Task: estimate the PBEsol result for CdPb₂ZnO₄ (Imm2) (at 2.5 GPa) (remark: doubtful).
Answer: hole mass (harmonic mean over directions) 1.095 m_e

Q: What does r2SCAN give for BaAu₂HfTe₄ (I222)?
A: The hole mass (harmonic mean over directions) is 0.495 m_e.

Q: What does r2SCAN give for Ga₂B₂N₃As (Imm2)?
A: The hole mass (harmonic mean over directions) is 0.594 m_e.

Task: estimate the PBEsol+D3(BJ) result for C₁₄H₈S₆ (P2₁/c) (at 1 GPa).
Answer: hole mass (harmonic mean over directions) 2.080 m_e

Task: estimate the PBEsol result for Bi₂TaSbO₈ (P2/c).
Answer: hole mass (harmonic mean over directions) 0.990 m_e

Task: estimate the AK13 result for C₆H₆N₂OTe₂ (P2₁) (remark: doubtful).
Answer: hole mass (harmonic mean over directions) 2.258 m_e

Q: What does PBEsol give for LiBSe₂ (I4̄2d)?
A: The hole mass (harmonic mean over directions) is 0.363 m_e, the shear modulus (Hill average) is 27.40 GPa, the Young's modulus (Hill average) is 71.01 GPa, the elastic constant C11 is 107.5 GPa and the elastic constant C12 is 28.61 GPa.

Q: What does TM give for lithium orthoantimonate (I4/mmm) (on the lattice of Li3UO4) (remark: doubtful)?
A: The hole mass (harmonic mean over directions) is 1.940 m_e.

Q: What does PBEsol give for MgGaF₅ (C2/c) (-3.6% biaxial strain in the (100) plane)?
A: The hole mass (harmonic mean over directions) is 3.655 m_e, the energy relative to the unstrained cell is 23.12 meV/atom and the mean in-plane stress, positive in tension is -9.277 GPa.

Task: estimate the LDA result for AuPF₆ (Fm3̄m) (remark: doubtful).
Answer: hole mass (harmonic mean over directions) 3.295 m_e

Q: What does EV93 give for K₂Sn₄SeS₇ (P1) (+3% biaxial strain in the (010) plane) (remark: doubtful)?
A: The hole mass (harmonic mean over directions) is 3.240 m_e.

Task: estimate the r2SCAN result for Mg₄HgPbSe₄Te₂ (Cm) (+3% biaxial strain in the (010) plane, other dimensions held).
Answer: hole mass (harmonic mean over directions) 0.924 m_e, energy relative to the unstrained cell 14.10 meV/atom and mean in-plane stress, positive in tension 2.351 GPa

Task: estimate the HSE06 result for manganese fluorotitanate (P1̄) (remark: doubtful).
Answer: hole mass (harmonic mean over directions) 1.498 m_e

Q: What does r2SCAN+D4+SOC give for C₁₄H₉I (Pnma) (at 1.5 GPa) (remark: doubtful)?
A: The hole mass (harmonic mean over directions) is 2.548 m_e.

Task: estimate the HSE06 result for KCrTeO₆ (P312) (at 5 GPa).
Answer: hole mass (harmonic mean over directions) 2.021 m_e and largest spin moment on one atom 1.164 μB

Q: What does rVV10 give for C₃H₁₂GaN (R3m) (at 4 GPa) (remark: doubtful)?
A: The hole mass (harmonic mean over directions) is 1.341 m_e.

Task: estimate the SCAN result for lithium nitrate (R3̄c) (+1.5% uniaxial strain along [1-100]) (remark: doubtful).
Answer: hole mass (harmonic mean over directions) 3.608 m_e

Task: estimate the PBEsol result for layered perovskite strontium pyroniobate (Cmc2₁).
Answer: hole mass (harmonic mean over directions) 1.849 m_e

Task: estimate the r2SCAN+rVV10 result for ZrSSe (Pmn2₁).
Answer: hole mass (harmonic mean over directions) 0.338 m_e

Task: estimate the r2SCAN result for Cd₈SeS₃Te₄ (C2).
Answer: hole mass (harmonic mean over directions) 0.270 m_e

Task: estimate the TPSS result for VNbO5 (P4/nmm).
Answer: hole mass (harmonic mean over directions) 2.637 m_e and median energy of the optical transitions 5.879 eV

Q: What does r2SCAN give for Pb₄Hf₃O₁₀ (I4/mmm) (on the lattice of Ba4Hf3O10)?
A: The hole mass (harmonic mean over directions) is 0.750 m_e.

Task: estimate the rVV10 result for C14H14Cl2HgN2O (P-1) (remark: doubtful: the cell isn't fully relaxed).
Answer: hole mass (harmonic mean over directions) 2.999 m_e

Q: What does rVV10 give for SnPt₂S₃Se₃ (P3m1) (-1.6% biaxial strain in the (0001) plane)?
A: The hole mass (harmonic mean over directions) is 0.832 m_e, the energy relative to the unstrained cell is 5.668 meV/atom and the mean in-plane stress, positive in tension is -2.611 GPa.

Q: What does HSE06 give for Sc2GeO5 (C2/c) (remark: doubtful)?
A: The hole mass (harmonic mean over directions) is 2.724 m_e.

Task: estimate the PBEsol result for Pb2BiTaO6 (C2/m).
Answer: hole mass (harmonic mean over directions) 0.473 m_e

Q: What does PBEsol give for coesite (silicon(IV) oxide) (C2/c) (-1.6% uniaxial strain along [001])?
A: The hole mass (harmonic mean over directions) is 3.373 m_e, the energy relative to the unstrained cell is 1.245 meV/atom and the uniaxial stress, positive in tension is -1.840 GPa.

Q: What does r2SCAN give for argyrodite Li₆PO₅Br (remark: doubtful)?
A: The hole mass (harmonic mean over directions) is 2.702 m_e.

Q: What does HSE06 give for Cs2CuAuCl2Br4 (I4/mmm) (-2% uniaxial strain along [100]) (remark: doubtful)?
A: The hole mass (harmonic mean over directions) is 0.435 m_e.

Q: What does LAK give for A-lanthanum sesquioxide (+2% uniaxial strain along [11-20]) (remark: doubtful)?
A: The hole mass (harmonic mean over directions) is 2.147 m_e.

Task: estimate the rev-vdW-DF2 result for α-elemental nitrogen (Pa3̄) (at 0.5 GPa) (remark: doubtful: the pseudopotential, basis or grid may have caused an error).
Answer: hole mass (harmonic mean over directions) 7.033 m_e

Task: estimate the LDA result for C₈H₁₀Se₄ (P2₁).
Answer: hole mass (harmonic mean over directions) 1.718 m_e